First-principles data

| Crystal | Space group | System | Functional | Result |
|---|---|---|---|---|
| Sc5Co4Cu intermetallic | P4/mmm, no. 123 | (110) slab, film 8.7 angstroms in thickness | r2SCAN | E_vac − EF 3.9 eV |
| ZrSrPI | R3m, no. 160 | (11-20) slab, film 4.0 angstroms in thickness | r2SCAN | electron affinity 2.5 eV |